Calculated properties

Ag2MnSiS4 [I-42m]; SevenNet-0 (machine-learned potential); formation energy from the elements -0.42 eV atom⁻¹
Ge1 O4 V1 [I4_1md, #109]; SCAN; formation energy from the elements -2.27 eV atom⁻¹